Simulation summary

Compound; Space group; Case; Method; H2O adsorption energy E_ads calculated within the random-phase approximation (RPA) [eV]
(010)-oriented orthorhombic BeN2Si surface; Pna21, orthorhombic; sites: 1; the study of adsorption in the RPA (on RPBE's orbitals and r2SCAN's structures); -1.22